crystal & symmetry & theory & density [g/cm³] & mean distance to the nearest neighbour [Å] & lattice constant a [Å] & lattice constant b [Å] & lattice constant c [Å] & β of the conventional cell [°] \\
\hline
LuAlCl6 & C2 & HSE06+D3 & 3.235 & 2.364 & 6.372 & 11.04 & 6.414 & 109.3 \\